tetragonal calcium titanate, uniaxial strain ε = -1% along [110] by GLLB-SC (remark: doubtful) => hole effective mass m_h* harmonically averaged over directions 2.430 m_e
monoclinic hafnium oxide (P2_1/c, monoclinic) by GGA-PBE (remark: doubtful) => hole effective mass m_h* harmonically averaged over directions 2.663 m_e